Computed values

| Crystal | Case | Theory | Remark | Average ΔE of reaction over the coverage range from zero to the present coverage [eV] |
|---|---|---|---|---|
| initially bare CoSi2(111), ending in a Si-Co-Si trilayer, after adsorbing 3.6 F per nm² | reaction F(g) → F(surface), simulation cell with a 1.10 nm² cross-section parallel to the surface | RPBE//r2SCAN+rVV10 | not checked against measurements | -4.50 |